Fe4Co(110) surface [No. 87], 13.5 Å film by DFT (PBE) => surface energy 2.58 J/m2
Cd5Hg3SSeTe6 [No. 1] by Stillinger-Weber (force field) => transverse speed of sound in a polycrystal 1.720 km/s, elastic Debye temperature 180.7 K
A15 Mo3Pt, Au substitutional on Pt, 25% Au by DFT (PBE) => density of states within about 0.4 eV of the Fermi level 0.889 states/eV per atom
ordered Si0.5Ge0.5 [No. 6], Al substitutional on Si (site 4 of 4), 1 in 16 by DFT-LDA => substitution energy 0.51 eV
CaF2 [Pnma] by SevenNet-l3i5 (machine-learned potential) => formation energy -3.92 eV/atom [observed: CaF2 (Fm-3m): formation enthalpy -1228 kJ/mol (298 K)]
PtPdTe2Se2 [No. 6], neutral antisite Pt on the Se sublattice (next to 1 Pd and 2 Pt), 24-atom cell by DFT-LDA => density of states within about 0.4 eV of the Fermi level 0.373 states/eV per atom
Na2CdSiO4 [C2221], Ga substituting for Si, 1 in 4 by DFT (PBEsol) => net spin moment of the cell 1 μB, largest spin moment on one atom 0.129 μB
Co2Ni2Si7Ge [Fmm2], As substituting for Si (site 1 of 5), 1 in 14 by DFT-LDA (remark: doubtful: it includes the strain energy of another functional's geometry) => substitution energy 0.89 eV
Nb2CP [P63/mmc], (11-20) surface, 6.5 Å film by rev-vdW-DF2 => density of states within about 0.2 eV of the Fermi level 0.584 states/eV per atom
TiTaSi4(010) surface [No. 38], 3.6 Å film by DFT (PBE) => work function 4.67 eV
ordered Mg0.5Zn0.5Se(10-10) surface [No. 186], 7.2 Å film by PBE+D3(BJ) => computed smallest direct gap 2.041 eV
Cu2CdSnTe2S2 [No. 42] by DFT-LDA (remark: doubtful: it includes the strain energy of another functional's geometry) => formation energy -0.23 eV/atom
β-Ge3N4 [P63/m], neutral Ge vacancy, 28-atom cell, N-rich by SevenNet-l3i5+D3(BJ) (machine-learned potential) => formation energy 9.05 eV
In2GaAlP4 [No. 115], Hg substitutional on Al, 1 in 4 by DFT (PBEsol) => computed widest gap near the Fermi level 1.013 eV, computed gap between filled and empty levels 0.000 eV [observed: undoped Al0.25Ga0.25In0.5P (alloy, F-43m): band gap 2.25 eV (disordered alloy, at direct-indirect crossover composition)]
rock-salt barium monosulfide [No. 225], P substitutional on S, 1 in 16 by DFT (PBEsol) (remark: doubtful) => substitution energy 3.36 eV
Sn2GeSiO8 [No. 6] by DFT (PBEsol) => electron effective mass 0.24 m_e
CO2 [Ima2], P substituting for O (site 2 of 3), 4.17% P by DFT (PBEsol) => lattice constant a 8.650 Å, lattice constant b 6.630 Å, lattice constant c 4.037 Å, mean distance from the doped site to its 2 nearest neighbours 1.860 Å, change in volume per atom 4.230 %
Zr2CN [No. 123], neutral native N interstitial, 32-atom cell, from the pure elements by r2SCAN+SOC (remark: doubtful: it includes the strain energy of another functional's geometry) => formation energy 2.70 eV
Ni3Sn2 [Pnma], (001) surface, 12.3 Å film by DFT (PBE) => mean distance to the nearest neighbour 2.541 Å, distance between the film's outermost nuclei 10.77 Å, shortest distance between two atoms 2.441 Å
diantimony triselenide [No. 62] by PBEsol+D3(BJ) (remark: doubtful: it includes the strain energy of another functional's geometry) => formation energy -0.24 eV/atom [observed: formation enthalpy -127.6 kJ/mol (orthorhombic, 298 K)]
Si2CGe [No. 8] by DFT (PBEsol) => lattice constant a 17.90 Å, lattice constant b 3.393 Å, lattice constant c 6.214 Å
SrPbTi2O6 [No. 99] by PBE+U => computed widest gap near the Fermi level 2.119 eV, computed gap between filled and empty levels 2.119 eV [observed: Pb0.5Sr0.5TiO3 (alloy): optical gap 3.55 eV (film)]
NiAgAl2 [No. 12] by DFT (PBE) => computed band gap 0.00 eV
ordered Mg0.5Zn0.5Cl2 [No. 10], neutral Cl-site vacancy (next to 1 Mg and 2 Zn), 24-atom cell, from the pure elements by PBE+D3(BJ) => formation energy 4.01 eV
Co3Pd2, (001) film, about 8 Å thick ({210} on the underlying cubic axes), with Cu for the outermost Pd by LDA (VWN) => density of states within about 0.2 eV of the Fermi level 1.185 states/eV per atom, spin polarisation near the Fermi level -71.17 %, largest spin moment on one atom 1.814 μB
TiSnS4 [Imma] by DFT-LDA => volume 20.4 Å³/atom
WMoS2Te2 [No. 156], P substitutional on Te (next to 3 Mo), 1 in 8 by PBE+D3(BJ) => lattice constant a 3.308 Å, lattice constant c 12.63 Å, mean distance from the doped site to its 3 nearest neighbours 2.436 Å, change in volume per atom -1.862 %
La2GaAl2As [No. 44], neutral antisite La on the Ga sublattice, 30-atom cell, from the pure elements by DFT (PBEsol) => formation energy 3.23 eV
InGa3Se3S [No. 156] by PBE+D3(BJ) => shear modulus (Hill average) 18.16 GPa, Young's modulus (Hill average) 45.33 GPa, elastic constant C11 84.91 GPa, elastic constant C12 22.83 GPa
rock-salt strontium monotelluride, Hg substitutional on Sr, 1 in 16 by r2SCAN meta-GGA => substitution energy 4.88 eV
WCTe [No. 36] by DFT-LDA (remark: doubtful: it includes the strain energy of another functional's geometry) => formation energy 0.59 eV/atom
rhombohedral chromic chloride, neutral Cr-site vacancy, 32-atom cell, Cl-rich by rev-vdW-DF2 => formation energy -0.18 eV